Formula & Space group & Method & Formation energy [eV per atom] \\
\hline
monoclinic RhSr₂Zn & P2₁/m & GGA-PBEsol & -0.3 \\